Computed values

* amorphous Si3N4 with 4.3 NH2 and 4.3 NH per nm², inhibitor layer of trimethoxy(phenyl)silane (bound by SiPh(OMe)3 + H* → SiC8H11O2* + CH4O), 1.16 nm² cell, 0.9 molecules per nm²: r²SCAN+rVV10 (remark: one patch of a glass that a learned potential made; the slab has a lower form; this layer may not form) mean length of the Si-N bonds to the surface 1.68 Å, mean Bader charge of a molecule's largest adsorbed fragment 0.76 e, change in the cell's dipole moment from the uninhibited surface (positive if its positive end points outward) -0.04 e Å